Computed values

Q: What does PET-OMAD-S (machine-learned potential) give for Na3PSe4 in P-421c?
A: The Voigt–Reuss–Hill shear modulus is 10.47 GPa, the E_Hill is 27.22 GPa, the elastic stiffness constant C11 is 39.28 GPa, the elastic stiffness constant C12 is 13.73 GPa, the elastic stiffness constant C13 is 14.88 GPa and the elastic stiffness constant C33 is 38.41 GPa.

Q: What does EAM (force field) give for Pd3Pt2 in C2/m?
A: The Voigt–Reuss–Hill shear modulus is 62.58 GPa and the E_Hill is 173.5 GPa.

Task: estimate the PBE result for LaSn2Pb in P4/mmm.
Answer: Voigt–Reuss–Hill shear modulus 24.17 GPa, E_Hill 62.80 GPa, Γ-point frequency of the computational cell's topmost phonon branch 129.5 cm⁻¹, energy relative to the composition-weighted average of LaPb3 and LaSn3 in their Pm-3m forms 7.203 meV per atom, Hill-averaged Poisson ratio 0.299 and polycrystalline P-wave velocity 3.173 km s⁻¹

Q: What does rigid-ion Morse (force field) give for anatase-type ZrO2 in I41/amd?
A: The Voigt–Reuss–Hill shear modulus is 69.15 GPa, the E_Hill is 186.1 GPa, the elastic stiffness constant C11 is 532.7 GPa, the elastic stiffness constant C12 is 77.25 GPa, the elastic stiffness constant C13 is 120.1 GPa and the elastic stiffness constant C33 is 227.9 GPa.
Experimentally, ZrO2 (monoclinic, P21/c) has a shear modulus of 96.3 GPa (polycrystal, 298 K). Experimentally, ZrO2 (phase not stated) has a Young's modulus of 190 GPa (298 K).

Task: estimate the MACE-MPA-0 (machine-learned potential) result for GaIn4Sb5 in I-4m2.
Answer: Voigt–Reuss–Hill shear modulus 18.59 GPa, E_Hill 48.63 GPa, elastic stiffness constant C11 73.16 GPa, elastic stiffness constant C12 17.62 GPa, elastic stiffness constant C13 35.31 GPa and elastic stiffness constant C33 57.64 GPa

Q: What does RPBE give for HgZn3Te4 in P-43m?
A: The Voigt–Reuss–Hill shear modulus is 16.46 GPa, the E_Hill is 43.14 GPa, the energy relative to the composition-weighted average of HgTe and ZnTe in their F-43m forms is 7.687 meV per atom, the Hill-averaged Poisson ratio is 0.310, the polycrystalline P-wave velocity is 3.253 km s⁻¹ and the transverse wave speed c_T in a polycrystalline solid is 1.706 km s⁻¹.

Task: estimate the PET-OMat-S (machine-learned potential) result for Al3In3P3SbAs2 in P31m.
Answer: Voigt–Reuss–Hill shear modulus 30.65 GPa, E_Hill 78.09 GPa, Γ-point frequency of the computational cell's topmost phonon branch 348.8 cm⁻¹ and energy relative to the composition-weighted average of InAlPAs and InAlPSb in their P3m1 forms 1.688 meV per atom

Q: What does MACE-MPA-0 (machine-learned potential) give for Li4H4SeSO10 in P1?
A: The Voigt–Reuss–Hill shear modulus is 17.77 GPa, the E_Hill is 45.01 GPa, the Γ-point frequency of the computational cell's topmost phonon branch is 3538 cm⁻¹, the energy relative to the composition-weighted average of Li2H2SeO5 and Li2H2SO5 in their P21 forms is 0.552 meV per atom, the Hill-averaged Poisson ratio is 0.267 and the polycrystalline P-wave velocity is 5.066 km s⁻¹.